Compound  Symmetry  System  Theory  Remark  Result
Ga$_2$Al$_3$O$_8$  C2/m  -1% uniaxial strain along [100]  r2SCAN  -  DOS within ~0.4 eV of E$_F$ 0.378 states/eV per atom; strain energy 0.689 meV per atom; uniaxial stress (tension positive) -2.152 GPa
YCo$_2$As$_2$  I4/mmm  -  LDA  -  formation enthalpy -0.81 eV per atom
Sn2ZrS3Te3  P3m1  -0.8% uniaxial strain along [11-20]  r²SCAN+rVV10  -  DOS within ~0.2 eV of E$_F$ 0.207 states/eV per atom; strain energy 0.506 meV per atom; uniaxial stress (tension positive) -0.639 GPa
Mg$_4$RhCu$_2$Ag  R$\bar{3}$m  -  r2SCAN  -  formation enthalpy -0.22 eV per atom
C$_{10}$HgMn$_2$O$_{10}$  P$\bar{1}$  at 4.5 GPa  rVV10  doubtful  electron effective mass m* 2.15 mₑ
PtAuO$_2$  P2/m  -3% uniaxial strain along [001], other dimensions held  HSE06  -  theoretical band gap 0.00 eV
MgLaAgPb2  I-4m2  -  r²SCAN-L  -  DOS within ~0.2 eV of E$_F$ 0.618 states/eV per atom
Fe$_3$Sn  Pm$\bar{3}$n  -  PET-OMat-S (machine-learned potential)  -  B$_0$ 116 GPa